Simulation summary

Within r2SCAN ΔSCF on r2SCAN+rVV10 geometries, a surface Ti atom (bonded to 5 N, and to N of the adsorbate; 0.1 Å below the adsorbate-free surface's top heavy atom) beside intact adsorbed BuNH2 on bare TiN(100) surface (0.86 nm⁻² coverage) (remark: its lab check passed, but had no case like this) is found to have a ΔE_B(Ti 2p3/2) relative to the substrate line of 0.16 eV, an initial-state component of the Ti 2p3/2 binding energy shift with respect to the substrate line of 0.24 eV and a screening component of the substrate-referenced titanium 2p3/2 binding-energy shift of -0.08 eV.

A surface Ti atom (bonded to 8 Si, and to F of the adsorbate; level with the adsorbate-free surface's top heavy atom) beside intact adsorbed CHF3 on clean C54 TiSi2(001) surface (0.64 nm⁻² coverage) was studied in PBEsol ΔSCF on r2SCAN+rVV10 geometries (remark: its lab check passed, but had no case like this; the thin slab distorts; the surface is metastable, as it has a lower form), where its ΔE_B(Ti 2p3/2) relative to the substrate line equals 0.52 eV.